First-principles data

Calculations on gaseous Cu(N(CH3)2)(P(CH3)3) with ωB97X-D3(BJ) yield a net dipole moment of 7.28 D.
Calculations on the reaction Co(iPr-amd)2* → Co(CH3CH(CH3)NC(CH3)NC(CH3)CH3)(iPr-amd)* + H* on Co/Si-terminated CoSi(100) precovered with 0.6 iPr-amd per nm² (1.56 nm² cell, iPr-amd: N,N'-diisopropylacetamidinate) with r²SCAN+rVV10//rev-vdW-DF2 (remark: the same calculation in rev-vdW-DF2 missed its lab check on clean surfaces' barriers; the energy of spin polarization is rev-vdW-DF2's; an adsorbed state may be short-lived; DFT didn't follow the whole path; the slab's lower magnetic state isn't used; may be off by tenths of an eV, from the treatment of spin; may be bound too weakly, as this method favours another spin) yield a forward activation barrier from the adsorbed reactant of 1.58 eV.
With harmonic transition-state theory on optB88-vdW//rev-vdW-DF2, we obtain for the dissociation of adsorbed N2O to adsorbed NO and N on Rh(111) with 1.9 preadsorbed acetylacetonate ligands per nm² (1.57 nm² cell, acac: acetylacetonate) (remark: the same calculation in rev-vdW-DF2 missed its lab check on clean surfaces' barriers) a log10(k_1/s⁻¹), forward step, T = 200 °C of 9.2, a log10(k_1/s⁻¹), forward step, T = 300 °C of 9.8, a log10(k_1/s⁻¹), forward step, T = 400 °C of 10.2, a base-10 logarithm of the per-site reverse rate constant in s⁻¹ at 300 °C and unit coverages of -5.8 and a log10 of the unblocked reaction probability per gas-surface encounter at 300 °C (no blocking by the layer) of -0.4.
Calculations on the In interstitial (In_i) in MoC (molybdenum monocarbide) [P-6m2] with r²SCAN (remark: not checked against measurements; it pushes an atom of C off its site) yield an E_sol(In) vs. bulk In of 12.16 eV.
With HSE06, we obtain for an O vacancy (V_O) in rutile germanium oxide [P42/mnm] (net spin 0 μB at charge +2 and 1 μB at charge +1) (remark: one charge is never the lowest (negative U); such energies were too low in their lab check) a vertical defect-to-conduction-band transition energy, initial charge +1 of 2.39 eV and a vertical transition energy for radiative hole capture, initial charge state +1 of 1.39 eV.
Calculations on the gas-phase silylation Ru(acac)2(CO)2 + SiH2Cl2 → Ru(SiHCl2)(acac)(CO)2 + Hacac (Hacac: acetylacetone (enol), acac: acetylacetonate) with ωB97X-D3(BJ) yield an activation entropy at 298 K and 1 bar relative to the separated reactants on the singlet surface of -180.2 J/(mol K) and a ZPE correction to the singlet barrier height measured from the isolated reactants of -5.0 kJ/mol.
Calculations on the reaction CH3OH* → CH2OH* + H* on Mo(110) with 1.1 toluene per nm² preadsorbed (1.75 nm² cell) with rev-vdW-DF2 (remark: this method missed its lab check on clean surfaces' barriers) yield a forward activation barrier from the adsorbed reactant of 0.68 eV and an E_TS − E(separately adsorbed products) of 1.11 eV.
With r²SCAN molecular dynamics, we obtain for the recoil ejection of Hf from the surface of hydroxylated monoclinic HfO2(-111) (2.3 terminal and 2.3 bridging OH per nm²) with OH replaced by Br at 0.8 per nm² (kick along the outward normal to the Hf atom, which has 6 Hf-O and 1 Hf-Br bonds to the surface and lies 2.12 Å below the highest atom, 1.31 nm² cell at 0 K, one trajectory after a recoil of 22.12 eV, the departing fragment being the kicked atoms with any ligands that hung on them, less any that have broken away) a decelerating force on the departing fragment at 147.75 fs of -0.48 eV/Å, a decelerating force on the departing fragment at 203.33 fs of 0.49 eV/Å and a decelerating force on the departing fragment at 245.93 fs of 1.11 eV/Å.
Calculations on the aqueous scission of the silicon–oxygen bond in Si(GeH3)3-OH (a molecular model for SiGe) by HF in the presence of H3O⁺ (3 further explicit waters, etchant at 1 mol/L, its parts already together, associative path) with ωB97M-V/C-PCM//B3LYP-D4 (remark: this method missed its lab check; rough, as its top isn't a saddle) yield an effective activation Gibbs energy at 25 °C (maximum rise above the lowest preceding minimum, reactants included) of 68.0 kJ/mol and a common logarithm of the transition-state theory (TST) rate per bond per second with 1 molar pre-associated etchant at 25 °C of 0.9.
Calculations on the ligand transfer F* + Zn(CH3)2 → CH3* + ZnF(CH3), which hands CH3 to a top Al atom (originally bonded to 6 F) on 6-fold site of α-AlF3(01-12) (1.92 nm² cell) with rev-vdW-DF2//r²SCAN+rVV10 (remark: r2SCAN+rVV10 missed its lab check on barriers; a higher saddle may lie on the way; a lower path may exist; a more strongly bound state lies off this path; the barrier may be largely the molecule's release from another site; the saddle may be that of another motion) yield an E_a,overall (largest rise from any state to a later one, incl. desorption) of 1.91 eV.
With DD-PBE0 on HSE06 geometries, we obtain for a substitutional Ag impurity at the Si site (Ag_Si) in zinc-blende Si0.5Ge0.5 (an ordered alloy, charge -2, spin 1/2, about C1 symmetry, nucleus: Ge with 4 Si at 2.40 to 2.41 Å, 3.89 Å from the atom with the most spin) (remark: the isotropic part lacks core polarization) a ⁷³Ge isotropic HF parameter a of -12.6 MHz and a ⁷³Ge dipolar hyperfine constant T (A∥ = a_iso + 2T) of -1.73 MHz.
With PBE0-D3(BJ)//ωB97X-D3(BJ), we obtain for the gas-phase abstraction Ni(Me-amd)2 + OH → Ni(CH3NC(CH2)NCH3)(Me-amd) + H2O (Me-amd: N,N'-dimethylacetamidinate) (remark: the same calculation in ωB97M-V missed its lab check on transition metals' reaction enthalpies) an enthalpy of reaction at 298 K of -91.2 kJ/mol.
With LAK on r²SCAN geometries, we obtain for an In atom (with a share of the trapped electrons; neighbours O at 2.22, 2.23, 2.27, 2.43 and 2.58 Å; nearest metal Ga at 2.88 Å; 1.66 Å from the defect) at an O vacancy (charge 0; the missing O was bonded to 1 In and 2 Ga; nearest metals In at 1.7 Å, Ga at 1.8 Å, Ga at 2.6 Å, Ga at 3.1 Å and In at 3.8 Å) in amorphous mixed oxide of indium, gallium and zinc in the atomic proportions 3:2:1 (remark: such values missed their lab check, which had only other elements; a learned potential made the glass) a ¹¹⁵In quadrupolar coupling constant C_Q of 101 MHz and an EFG tensor asymmetry of 0.82.
With r²SCAN, we obtain for diffusion of the Mo self-interstitial along the (103)[010] symmetric tilt grain boundary in C11b MoSi2 (remark: not checked against measurements) a segregation energy relative to the same defect in bulk MoSi2 (negative = favourable) of -2.17 eV.
With LAK on r²SCAN geometries, we obtain for a hydroxyl's H at an O vacancy holding two H (charge +2) in amorphous mixed oxide of indium, gallium and zinc in the atomic proportions 1:1:2 (remark: such values missed their lab check, which had only other elements; a learned potential made the glass; some sites include a lasting rearrangement of the glass) a site-averaged ²H NMR quadrupolar coupling magnitude C_Q (8 sites) of 0.258 MHz, a min abs(C_Q) for ²H over 8 sites of 0.201 MHz, a max. absolute ²H QCC (C_Q, 8 sites) of 0.308 MHz and a 1σ width of the distribution of ²H quadrupolar coupling (C_Q) magnitudes over 8 sites of 0.043 MHz.
Calculations on the etch step (*Ge)3GeCl + HCl(g) → (*Ge)2GeCl2 + *GeH (HCl breaking the Ge-Ge back bond) on H-Ge(111) surface with each top Ge atom singly terminated (1.25 nm² cell) with transition-state theory on rev-vdW-DF2//r²SCAN+rVV10 (remark: r2SCAN+rVV10 missed its lab check on barriers) yield a decadic logarithm of the barrier-crossing frequency per vacant site in s⁻¹ from the gas at 1 Torr and 25 °C of -24.9, a decadic logarithm of the barrier-crossing frequency per vacant site in s⁻¹ from the gas at 1 Torr and 250 °C of -12.9, a decadic logarithm of the barrier-crossing frequency per vacant site in s⁻¹ from the gas at 1 Torr and 600 °C of -6.4, a log₁₀[k(25 °C)/s⁻¹] for reaction from the adsorbed complex of -19.1 and a log₁₀[k(250 °C)/s⁻¹] for reaction from the adsorbed complex of -5.8.